When the intermediate that forms when the F⁻ ion cleaves the Mo–O bond of an aqueous MoO₂(OH)-OMoO₂OH cluster representing MoO₃ (2 further explicit waters, etchant at 1 mol/L, a path on which the metal first binds the new group; at this point: with the bond whole and a new group other than water on the metal) is calculated with ωB97M-V/SMD//B3LYP-D4, the Mo-O Wiberg bond order (bond to the leaving group) is 0.75, the intrinsic atomic orbital charge on the central Mo is 1.92 e, the intrinsic atomic orbital charge on the leaving O is -0.83 e and the Mo-F Wiberg bond order (new bond) is 0.55.